{"formula": "TiN", "sg": "Fm-3m, no. 225", "case": "ordered Ir-for-Ti substitution (1 per 8 Ti sites), neutral Ti7IrN8 cell of symmetry Fm-3m, in tension along [100], other stresses relaxed", "xc": "r²SCAN", "transverse strain (perpendicular to the load and to [010], at 12.5% tensile strain) [%]": -2.8, "transverse strain (perpendicular to the load and to [010], at 15% tensile strain) [%]": -3.1, "transverse strain (perpendicular to the load and to [010], at 17.5% tensile strain) [%]": -3.3, "transverse strain (perpendicular to the load and to [010], at 20% tensile strain) [%]": -3.5, "transverse strain (perpendicular to the load and to [010], at 22.5% tensile strain) [%]": -3.8, "transverse strain (perpendicular to the load and to [010], at 25% tensile strain) [%]": -4.0}
{"formula": "trigonal ZrS2", "sg": "P-3m1, no. 164", "case": "1T polytype, in tension along [0001], other stresses relaxed", "xc": "r2SCAN+rVV10", "transverse strain (along [2-1-10], at 1% tensile strain) [%]": 0.0, "transverse strain (along [2-1-10], at 2.5% tensile strain) [%]": -0.1, "transverse strain (along [2-1-10], at 5% tensile strain) [%]": -0.1, "transverse strain (along [2-1-10], at 7.5% tensile strain) [%]": -0.2, "transverse strain (along [2-1-10], at 8.8% tensile strain) [%]": -0.2, "transverse strain (along [2-1-10], at 10% tensile strain) [%]": -0.2}
{"formula": "tetragonal RuO2", "sg": "P4_2/mnm, no. 136", "case": "rutile-type structure, in tension along [100], other stresses relaxed", "xc": "r²SCAN", "remark": "run without spin, though a magnetic state lies lower at the highest stress", "transverse strain (perpendicular to the load and to [010], at 1% tensile strain) [%]": -0.1, "transverse strain (perpendicular to the load and to [010], at 2.5% tensile strain) [%]": -0.2, "transverse strain (perpendicular to the load and to [010], at 5% tensile strain) [%]": -0.4, "transverse strain (perpendicular to the load and to [010], at 7.5% tensile strain) [%]": -0.6, "transverse strain (perpendicular to the load and to [010], at 10% tensile strain) [%]": -0.8, "transverse strain (perpendicular to the load and to [010], at 12.5% tensile strain) [%]": -1.0}
{"formula": "tetragonal TaAl3", "sg": "I4/mmm, no. 139", "case": "D022 structure, under a constant hydrostatic pressure of 8 GPa, in tension along [001], other stresses relaxed, stress and strain counted from the hydrostatic state", "xc": "r²SCAN", "remark": "past the first instability in r2SCAN", "transverse strain (along [100], at 17.5% tensile strain) [%]": -1.8, "transverse strain (along [100], at 20% tensile strain) [%]": -2.0, "transverse strain (along [100], at 22.5% tensile strain) [%]": -2.2, "transverse strain (along [100], at 25% tensile strain) [%]": -2.3, "transverse strain (along [100], at 27.5% tensile strain) [%]": -2.5, "transverse strain (along [100], at 30% tensile strain) [%]": -2.6}
{"formula": "cubic BP", "sg": "F-43m, no. 216", "case": "in tension along [100], other stresses relaxed", "xc": "r²SCAN", "transverse strain (along [010], at 15% tensile strain) [%]": -1.3, "transverse strain (along [010], at 17.5% tensile strain) [%]": -1.2, "transverse strain (along [010], at 20% tensile strain) [%]": -1.2, "transverse strain (along [010], at 22.5% tensile strain) [%]": -1.0, "transverse strain (along [010], at 25% tensile strain) [%]": -0.8, "transverse strain (along [010], at 27.5% tensile strain) [%]": -0.6}
{"formula": "CuZn", "sg": "Pm-3m", "case": "in tension along [111], other stresses relaxed", "xc": "r²SCAN", "remark": "past the first instability in r2SCAN", "transverse strain (along [1-10], at 5% tensile strain) [%]": -1.0, "transverse strain (along [1-10], at 7.5% tensile strain) [%]": -1.5, "transverse strain (along [1-10], at 10% tensile strain) [%]": -2.1, "transverse strain (along [1-10], at 12.5% tensile strain) [%]": -2.5, "transverse strain (along [1-10], at 15% tensile strain) [%]": -3.1, "transverse strain (along [1-10], at 17.5% tensile strain) [%]": -3.6}
{"formula": "cubic GaSb", "sg": "F-43m, no. 216", "case": "under a constant hydrostatic pressure of 8 GPa, in tension along [111], other stresses relaxed, stress and strain counted from the hydrostatic state", "xc": "r²SCAN", "transverse strain (along [1-10], at 1% tensile strain) [%]": -0.3, "transverse strain (along [1-10], at 2.5% tensile strain) [%]": -0.6, "transverse strain (along [1-10], at 5% tensile strain) [%]": -1.2, "transverse strain (along [1-10], at 7.5% tensile strain) [%]": -1.7, "transverse strain (along [1-10], at 10% tensile strain) [%]": -2.1, "transverse strain (along [1-10], at 12.5% tensile strain) [%]": -2.6}
{"formula": "cubic Mo3Al", "sg": "Pm-3n, no. 223", "case": "Cr3Si-type structure, in tension along [100], other stresses relaxed", "xc": "r²SCAN", "transverse strain (perpendicular to the load and to [010], at 15% tensile strain) [%]": -2.5, "transverse strain (perpendicular to the load and to [010], at 17.5% tensile strain) [%]": -2.9}
{"formula": "Mo", "sg": "Im-3m, no. 229", "case": "ordered Mg-for-Mo substitution (1 per 16 Mo sites), neutral Mo15Mg cell of symmetry Pm-3m, in tension along [100], other stresses relaxed", "xc": "r²SCAN", "transverse strain (along [010], at 13.6% tensile strain) [%]": -3.7, "transverse strain (along [010], at 15% tensile strain) [%]": -4.2, "transverse strain (along [010], at 17.5% tensile strain) [%]": -5.2}
{"formula": "cubic ZnSe", "sg": "F-43m, no. 216", "case": "in tension along [110], other stresses relaxed", "xc": "r²SCAN", "transverse strain (perpendicular to the load and to [001], at 15% tensile strain) [%]": 0.8, "transverse strain (perpendicular to the load and to [001], at 17.5% tensile strain) [%]": 0.9, "transverse strain (perpendicular to the load and to [001], at 20% tensile strain) [%]": 1.1, "transverse strain (perpendicular to the load and to [001], at 22.5% tensile strain) [%]": 1.2, "transverse strain (perpendicular to the load and to [001], at 25% tensile strain) [%]": 1.2, "transverse strain (perpendicular to the load and to [001], at 27.5% tensile strain) [%]": 1.2}
{"formula": "Cu", "sg": "Fm-3m, no. 225", "case": "ordered Mo-for-Cu substitution (1 per 16 Cu sites), neutral Cu15Mo cell of symmetry Im-3m, in tension along [110], other stresses relaxed", "xc": "r²SCAN", "remark": "run without spin, though a magnetic state lies lower at the highest stress", "transverse strain (along [001], at 1% tensile strain) [%]": -0.9, "transverse strain (along [001], at 2.5% tensile strain) [%]": -2.3, "transverse strain (along [001], at 5% tensile strain) [%]": -4.8, "transverse strain (along [001], at 6.2% tensile strain) [%]": -6.2, "transverse strain (along [001], at 6.9% tensile strain) [%]": -7.1, "transverse strain (along [001], at 7.5% tensile strain) [%]": -7.9}
{"formula": "Al3Sc", "sg": "Pm-3m", "case": "L12 structure, in compression along [110], other stresses relaxed", "xc": "r²SCAN", "transverse strain (along [001], at 0.8% compressive strain) [%]": 0.1, "transverse strain (along [001], at 2% compressive strain) [%]": 0.3, "transverse strain (along [001], at 4% compressive strain) [%]": 0.7, "transverse strain (along [001], at 6% compressive strain) [%]": 1.0, "transverse strain (along [001], at 8% compressive strain) [%]": 1.4, "transverse strain (along [001], at 10% compressive strain) [%]": 1.7}